With r²SCAN+rVV10, we obtain for BaPtP2 [Cmcm] a magnetic moment of 0.00 μB per atom. With r²SCAN+rVV10, we obtain for tetragonal Cu$_2$CsS$_2$ [I4/mmm, no. 139] a transparency bandwidth above the lowest plasmon energy of 0.61 eV, a hyperbolic window width ΔE of 0.41 eV, a chroma √(a*² + b*²) of 34, a lightness index L* of 57, a colour coordinate a* of -19 and a yellowness (b*) of 29. Calculations on Li2Pt2Sn [P3m1] with DFT-r2SCAN yield a theoretical density of 10.27 g/cc, an E$_{hull}$ (compound itself excluded from the hull) of 71 meV/atom, a cohesive energy of 4.16 eV per atom and a DOS at E$_F$ of 0.27 per eV per atom. In the lab, Al2BaO4 (P63) shows a band gap of 5.8 eV (approximate). Calculations on rhombohedral Al$_2$BaO$_4$ [R3, no. 146] with DFT-HSE06 yield a computed energy band gap of 5.65 eV.